With hybrid DFT (HSE06), we obtain for the point defect Ar_i in α-quartz germanium dioxide (remark: the guest may have taken a host atom's site) a nearest-neighbour Ar–Ge distance, charge state +2 of 2.91 angstrom.